Calculated properties

With HSE06 hybrid DFT, we obtain for Cd4GeSiO8 (P2/m) (+2.4% biaxial strain in the (010) plane, other dimensions held) a CBM effective mass of 0.21 m0.
Calculations on tetragonal Fe$_{2}$CuInS$_{4}$ (#121) with SevenNet-0 (machine-learned potential) yield a cell volume per atom of 20 Å³ per atom.
With r2SCAN meta-GGA, we obtain for tetragonal AlIrTiCa (#129) (ε$_{biax}$ = -1.5% in the (110) plane, all other strains zero) a strain energy E$_{s}$ of 6.985 meV/atom and a mean biaxial stress (tension positive) of -4.156 GPa.
Calculations on orthorhombic Sc$_{2}$PSe (#59) ((001) in-plane biaxial strain of +0.75%) with r2SCAN meta-GGA yield a cell volume per atom of 20 Å³ per atom.
Calculations on tetragonal AlNi$_{12}$P$_{3}$ (#123) (under an applied pressure of 3 GPa) with r2SCAN meta-GGA yield a lattice parameter a of 3.457 angstrom, a lattice parameter c of 13.83 angstrom, a calculated density of 8.280 g cm⁻³, a nearest-neighbor distance averaged over all atoms of 2.397 angstrom, a distance from phosphorus to the closest atom in its first coordination shell of 2.355 angstrom and a first-shell P bond distance (max.) of 2.496 angstrom.
With r2SCAN meta-GGA, we obtain for orthorhombic Mg$_{4}$SSe$_{3}$ (#25) a Voigt–Reuss–Hill shear modulus of 18.55 GPa, an aggregate Young's modulus Y (VRH) of 49.73 GPa, a Hill-averaged Poisson ratio of 0.340, a polycrystalline longitudinal elastic wave velocity v$_{l}$ of 5.056 km s⁻¹ and a polycrystalline shear wave velocity of 2.487 km s⁻¹.
Calculations on V6WPd (Pmmm) with SOGGA (remark: doubtful: it includes the strain energy of another functional's geometry) yield an energy relative to the ordered I4/mmm structure of -25.22 meV/atom.
Calculations on tetragonal Al$_{5}$Cu$_{3}$PtIr (#99) with MACE-MPA-0 (machine-learned potential) yield a cell volume per atom of 14 Å³ per atom.
Calculations on trigonal NiRbO$_{6}$I (#149) with r2SCAN meta-GGA (remark: doubtful) yield a hole effective mass (harmonic mean over directions) of 4.220 m0.
Calculations on trigonal Ni$_{2}$Ru$_{5}$Si$_{2}$Ge$_{2}$ (#156) with r2SCAN meta-GGA yield a calculated density of 9.223 g cm⁻³, a nearest-neighbor distance averaged over all atoms of 2.455 angstrom, a lattice parameter a of 4.084 angstrom, a lattice parameter c of 10.27 angstrom and a mean first-shell distance ⟨R⟩ for the Ru site of 2.636 angstrom.
With r2SCAN meta-GGA, we obtain for tetragonal YNbO4 (I41/a) (+2% biaxial strain in the (001) plane) (remark: doubtful) a hole effective mass (harmonic mean over directions) of 1.868 m0.
With HSE06 hybrid DFT, we obtain for monoclinic BiSn$_{4}$Ca$_{2}$Sb$_{3}$ (#6) (under an applied pressure of 8 GPa) (remark: doubtful) a near-Fermi-level density of states (DOS, window half-width ≈ 0.2 eV) of 0.304 states/eV per atom.